Calculations on the gas-phase reaction GaI3 → GaI2 + I with a collision-limit estimate on PBE0-D3(BJ) (remark: not checked against measurements) yield an upper-bound log10 k(p→∞) at 200 °C, with k in s⁻¹ of -11.7, an upper-bound log10 k(p→∞) at 300 °C, with k in s⁻¹ of -6.6 and an upper-bound log10 k(p→∞) at 400 °C, with k in s⁻¹ of -3.1.
Calculations on the gas-phase reaction WF2Cl4 → WFCl4 + F with a collision-limit estimate on CCSD(T)//PBE0-D3(BJ) (remark: not checked against measurements) yield an upper-bound log10 k(p→∞) at 200 °C, with k in s⁻¹ of -23.3, an upper-bound log10 k(p→∞) at 300 °C, with k in s⁻¹ of -16.0 and an upper-bound log10 k(p→∞) at 400 °C, with k in s⁻¹ of -11.0.
With a collision-limit estimate on ωB97M(2)//PBE0-D3(BJ), we obtain for the gas-phase reaction Fe(thd)3 → Fe(thd)2 + thd (thd: 2,2,6,6-tetramethyl-3,5-heptanedionato) (remark: not checked against measurements; a ground state's spin is unsure) an upper-bound log10 k(p→∞) at 200 °C, with k in s⁻¹ of -5.2, an upper-bound log10 k(p→∞) at 300 °C, with k in s⁻¹ of -0.4 and an upper-bound log10 k(p→∞) at 400 °C, with k in s⁻¹ of 2.9.
Calculations on the gas-phase reaction NiCl2 → NiCl + Cl with a collision-limit estimate on r2SCAN-D4//PBE0-D3(BJ) (remark: not checked against measurements) yield an upper-bound log10 k(p→∞) at 200 °C, with k in s⁻¹ of -29.0, an upper-bound log10 k(p→∞) at 300 °C, with k in s⁻¹ of -21.0 and an upper-bound log10 k(p→∞) at 400 °C, with k in s⁻¹ of -15.5.
Calculations on the gas-phase reaction SnHI3 → SnHI2 + I with a collision-limit estimate on ωB97M-V//PBE0-D3(BJ) (remark: not checked against measurements) yield an upper-bound log10 k(p→∞) at 200 °C, with k in s⁻¹ of -8.0, an upper-bound log10 k(p→∞) at 300 °C, with k in s⁻¹ of -3.5 and an upper-bound log10 k(p→∞) at 400 °C, with k in s⁻¹ of -0.4.
With a collision-limit estimate on r2SCAN-D4//PBE0-D3(BJ), we obtain for the gas-phase reaction VMe4 → VMe3 + Me (remark: not checked against measurements) an upper-bound log10 k(p→∞) at 200 °C, with k in s⁻¹ of -6.6, an upper-bound log10 k(p→∞) at 300 °C, with k in s⁻¹ of -2.3 and an upper-bound log10 k(p→∞) at 400 °C, with k in s⁻¹ of 0.7.
With a collision-limit estimate on ωB97M-V//PBE0-D3(BJ), we obtain for the gas-phase reaction Nb(O)Me3 → Nb(O)Me2 + Me (remark: not checked against measurements; a structure keeps a stray imaginary mode) an upper-bound log10 k(p→∞) at 200 °C, with k in s⁻¹ of -15.5, an upper-bound log10 k(p→∞) at 300 °C, with k in s⁻¹ of -9.6 and an upper-bound log10 k(p→∞) at 400 °C, with k in s⁻¹ of -5.5.
Calculations on the gas-phase reaction InCl3(NH2Me) → InCl3 + MeNH2 with a collision-limit estimate on ωB97M(2)//PBE0-D3(BJ) (remark: not checked against measurements) yield an upper-bound log10 k(p→∞) at 200 °C, with k in s⁻¹ of 2.5, an upper-bound log10 k(p→∞) at 300 °C, with k in s⁻¹ of 5.2 and an upper-bound log10 k(p→∞) at 400 °C, with k in s⁻¹ of 7.1.
Calculations on the gas-phase reaction HfCl3(NC4H8) → HfCl3 + NC4H8 (NC4H8: pyrrolidino) with a collision-limit estimate on ωB97M-V//PBE0-D3(BJ) (remark: not checked against measurements) yield an upper-bound log10 k(p→∞) at 200 °C, with k in s⁻¹ of -24.7, an upper-bound log10 k(p→∞) at 300 °C, with k in s⁻¹ of -17.1 and an upper-bound log10 k(p→∞) at 400 °C, with k in s⁻¹ of -11.7.
With a collision-limit estimate on r2SCAN-D4//PBE0-D3(BJ), we obtain for the gas-phase reaction [BiCl3]2 → 2 BiCl3 (remark: not checked against measurements) an upper-bound log10 k(p→∞) at 200 °C, with k in s⁻¹ of 12.8.
With a collision-limit estimate on r2SCAN-D4//PBE0-D3(BJ), we obtain for the gas-phase reaction AgCl(SMe2) → AgCl + Me2S (remark: not checked against measurements) an upper-bound log10 k(p→∞) at 200 °C, with k in s⁻¹ of 1.4, an upper-bound log10 k(p→∞) at 300 °C, with k in s⁻¹ of 4.2 and an upper-bound log10 k(p→∞) at 400 °C, with k in s⁻¹ of 6.1.
Calculations on the gas-phase reaction [Sc(OMe)3]2 → 2 Sc(OMe)3 with a collision-limit estimate on ωB97M-V//PBE0-D3(BJ) (remark: not checked against measurements; unsure, as CCSD(T) disagrees) yield an upper-bound log10 k(p→∞) at 200 °C, with k in s⁻¹ of -7.4, an upper-bound log10 k(p→∞) at 300 °C, with k in s⁻¹ of -2.4 and an upper-bound log10 k(p→∞) at 400 °C, with k in s⁻¹ of 1.0.
With a collision-limit estimate on PBE0-D3(BJ), we obtain for the gas-phase reaction Ti(NMe2)3(NEt2) → Ti(NMe2)3 + NEt2 (remark: not checked against measurements) an upper-bound log10 k(p→∞) at 200 °C, with k in s⁻¹ of -14.7, an upper-bound log10 k(p→∞) at 300 °C, with k in s⁻¹ of -8.7 and an upper-bound log10 k(p→∞) at 400 °C, with k in s⁻¹ of -4.5.
With a collision-limit estimate on ωB97M-V//PBE0-D3(BJ), we obtain for the gas-phase reaction BH2Br → BHBr + H (remark: not checked against measurements) an upper-bound log10 k(p→∞) at 200 °C, with k in s⁻¹ of -31.8, an upper-bound log10 k(p→∞) at 300 °C, with k in s⁻¹ of -23.2 and an upper-bound log10 k(p→∞) at 400 °C, with k in s⁻¹ of -17.3.
Calculations on the gas-phase reaction Cu(nacnac)(PMe3) → Cu(nacnac) + PMe3 (nacnac: N,N'-dimethyl-2,4-pentanediiminato) with a collision-limit estimate on ωB97M(2)//PBE0-D3(BJ) (remark: not checked against measurements) yield an upper-bound log10 k(p→∞) at 200 °C, with k in s⁻¹ of 1.3, an upper-bound log10 k(p→∞) at 300 °C, with k in s⁻¹ of 4.3 and an upper-bound log10 k(p→∞) at 400 °C, with k in s⁻¹ of 6.4.
With a collision-limit estimate on ωB97M(2)//PBE0-D3(BJ), we obtain for the gas-phase reaction PtCl2(PMe3)2 → PtCl2(PMe3) + PMe3 (remark: not checked against measurements) an upper-bound log10 k(p→∞) at 200 °C, with k in s⁻¹ of -4.5, an upper-bound log10 k(p→∞) at 300 °C, with k in s⁻¹ of -0.3 and an upper-bound log10 k(p→∞) at 400 °C, with k in s⁻¹ of 2.6.